- MnSO4 [Cmcm]: DFT-r2SCAN formation energy from the elements -1.73 eV/atom; vs expt.: formation enthalpy -254.6 kcal/mol, or -1.8401 eV/atom (298 K, evaluated from literature data)
- LiCrV2O4 [Cmmm, No. 65]: r²SCAN+U formation energy from the elements -2.26 eV/atom
- Ba2BrF3 [P-3m1]: r²SCAN+rVV10 formation energy from the elements -3.82 eV/atom
- CsCoO2 [I-42d]: r²SCAN+rVV10 density ρ 5.39 g/cm3, ΔE vs. competing phases 27 meV/atom, cohesive energy Ec 4.33 eV/atom
- Lu3BC3 [Cmcm, No. 63]: DFT-r2SCAN density ρ 9.81 g/cm3, ΔE vs. competing phases -43 meV/atom, cohesive energy Ec 6.64 eV/atom, density of states at the Fermi energy 0.11 per eV per atom
- FeF4 [R-3, No. 148]: r²SCAN+U (remark: the magnetic order is undecided) net magnetization 0.27 μB per atom
- LaAl2Si2 [P-3m1]: DFT-PBE computed VBM–CBM gap 0.00 eV
- CsNiO2 [Pna21, No. 33]: r²SCAN+U max. atomic moment 1.78 μB, magnetization 0.00 T, energy change from FM to the most stable non-FM ordering -283 meV per magnetic atom
- LaBi2O4Cl [P4/mmm, No. 123]: r²SCANh V/N 17.8 A^3/atom
- RbYSe2 [R-3m, No. 166]: DFT-r2SCAN net magnetization 0.00 μB per atom
- Ba3Lu2O6 [I4/mmm]: GW (G0W0@r²SCAN) computed VBM–CBM gap 4.01 eV
- AgIO3 [P212121, No. 19]: DFT-r2SCAN density ρ 5.96 g/cm3, ΔE vs. competing phases 26 meV/atom, cohesive energy Ec 2.82 eV/atom; vs expt.: AgIO3 (orthorhombic, Pca21): density 5.89 g/cm³